wolframite-type InVO4 (P2/c), Ga substituting for V, 1 in 4 by PBEsol+SOC -> net spin magnetic moment per cell 2 Bohr magnetons, maximum local spin moment 0.513 Bohr magnetons, maximum absolute m_orb over all atomic sites 0.002 Bohr magnetons
RuAl2 (#139), As_Al defect, 1 in 18 by r2SCAN+rVV10 -> net spin magnetic moment per cell 1.998 Bohr magnetons, maximum local spin moment 0.243 Bohr magnetons
CaNi2P2O8 (#148), Na_Ca defect, 1 in 4 by r2SCAN+rVV10 -> net spin magnetic moment per cell 0.998 Bohr magnetons, maximum local spin moment 1.771 Bohr magnetons
CsRbS2 (Imm2), neutral Cs vacancy, 32-atom cell by r2SCAN+rVV10 (remark: doubtful: the moment doesn't fit the electron count, so bands are partly filled on this k-mesh) -> net spin magnetic moment per cell 0.840 Bohr magnetons, maximum local spin moment 0.081 Bohr magnetons
γ-InSe (R3m), Fe substituting for Se (site 1 of 2), 1 in 14 by r2SCAN+rVV10 -> net spin magnetic moment per cell 4 Bohr magnetons, maximum local spin moment 3.424 Bohr magnetons
Li2BaMnV2O8 (#147), Vac_O^{0} defect (4-fold site), 42-atom cell by r2SCAN meta-GGA -> net spin magnetic moment per cell 15 Bohr magnetons, maximum local spin moment 4.267 Bohr magnetons
K2PtI6 (#128), Se_I defect (5-fold site), 1 in 24 by HSE06 hybrid DFT -> net spin magnetic moment per cell 1 Bohr magnetons, maximum local spin moment 0.499 Bohr magnetons
scheelite-type BaMoO4, P_Mo defect, 1 in 4 by PBEsol+SOC -> net spin magnetic moment per cell 1 Bohr magnetons, maximum local spin moment 0.200 Bohr magnetons, maximum absolute m_orb over all atomic sites 0.000 Bohr magnetons